DFT results

LiSr2Ge3 (space group Fddd) (r2SCAN structure, axes a < b < c) was studied in LAK (remark: its Fermi surface is small, so slight doping could change this greatly), where its ballistic-limit conductance per cross-sectional area, current crossing the (001) plane equals 0.0327 ×10¹⁵ S/m², its ballistic-limit conductance per cross-sectional area, current crossing the (100) plane equals 0.0358 ×10¹⁵ S/m², its ballistic-limit conductance per cross-sectional area, current crossing the (010) plane equals 0.0554 ×10¹⁵ S/m², its ballistic-limit conductance per cross-sectional area, current crossing the (110) plane equals 0.0435 ×10¹⁵ S/m², its ballistic-limit conductance per cross-sectional area, current crossing the (101) plane equals 0.0357 ×10¹⁵ S/m² and its ballistic-limit conductance per cross-sectional area, current crossing the (011) plane equals 0.0484 ×10¹⁵ S/m².